{"compound": "bare Co(0001) substrate", "system": "ordered monolayer of the phosphonic acid C12H27O3P (R-PO(OH)2 → RPO3H* + ½ H2, R = dodecyl)", "method": "BEEF-vdW on rev-vdW-DF2 geometries", "remark": "not checked against measurements; a small difference, which magnifies errors", "reaction energy per added molecule (on going from 3.81 to 4.76 per nm², negative if favourable) [eV]": -3.7}
{"compound": "adsorbed AlH2I on the Al-terminated ZrAl3(110) slab in the D0₂₃ structure", "method": "RPBE//rev-vdW-DF2", "remark": "the same calculation in rev-vdW-DF2 missed its lab check on binding energies", "harmonic free energy of adsorption at 10 Pa (200 °C) [eV]": -0.43, "harmonic free energy of adsorption at 10 Pa (300 °C) [eV]": -0.16, "harmonic free energy of adsorption at 10 Pa (400 °C) [eV]": 0.11}
{"compound": "H interstitial in amorphous In-Hf-Zn-O (In:Hf:Zn = 3:1:2)", "system": "145-atom supercell, sample 2", "method": "r2SCAN", "remark": "a learned potential made the glass; the activation energy is too high, to judge by measurements on In-Ga-Zn oxides", "long-range migration barrier from the deepest site (charge +1) [eV]": 1.19}
{"compound": "gas-phase conversion of WO(OH)F3 to WO(OH)2F2 via protonolysis by H2O with release of HF", "method": "r²SCAN-D4//ωB97X-D3(BJ)", "remark": "the same calculation in ωB97M-V missed its lab check on transition metals' reaction enthalpies", "reaction enthalpy at 298 K [kJ/mol]": 28.8}
{"compound": "ordered Hf0.5Zr0.5O2", "space_group": "Pc, monoclinic", "system": "defect pair of an Al-on-Zr substitution and an Y-on-Hf substitution, polar orthorhombic phase, Hf and Zr in alternate (001) planes, charge -1, spin 1/2, about C1 symmetry, nucleus: Y with 7 O at 2.14 to 2.43 Å, part of the defect, 2.43 Å from the atom with the most spin", "method": "DD-PBE0 on HSE06 geometries", "remark": "this charge is never the stable one; the isotropic part lacks core polarization", "isotropic ⁸⁹Y hyperfine coupling a [MHz]": 1.00, "axial ⁸⁹Y hyperfine coupling b (A∥ = a + 2b) [MHz]": -0.51}
{"compound": "α-quartz silica", "system": "Na-on-Si substitution, Δμi = 0 for all elements, relative to the elemental phases", "method": "HSE06", "remark": "not checked against measurements", "formation energy with Fermi level at valence band top (charge 0) [eV]": 11.58}
{"compound": "Nb in place of one Ir atom 2.2 Å below the stepped Ir(211) surface", "method": "rev-vdW-DF2", "height of Nb above the clean surface's top atoms [Å]": -2.16, "displacement of Nb from the lattice site [Å]": 0.09, "distance from Nb to the nearest Ir [Å]": 2.59, "Bader charge of Nb [e]": 1.52, "largest displacement of a host atom [Å]": 0.05}
{"compound": "gaseous Mo(PF3)2", "system": "name: bis(trifluorophosphine)molybdenum", "method": "binary-encounter-Bethe (BEB) theory on G0W0 levels//ωB97X-D3(BJ)", "remark": "not checked against measurements; a ground state's spin is unsure", "peak total electron-impact ionization cross section [Å²]": 19.3, "electron energy at the peak of the ionization cross section [eV]": 91}